Calculated properties

With AMSET without the carriers' screening of phonons (r2SCAN's bands fitted to HSE06's, with spin-orbit coupling), we obtain for SnBi4Te7 in No. 164 a rate at which polar phonons scatter holes in the pure crystal at 600 K of 75.1 per ps.
With DFT (r2SCAN), we obtain for kawazulite (Bi2Te2Se) (temperature: 600, carriers: holes, doping: 19) a rate at which polar phonons scatter holes in the pure crystal at 600 K of 148.2 per ps, a holes' deformation potential of 4.5 eV and an electronic permittivity, as AMSET was given it of 19.0.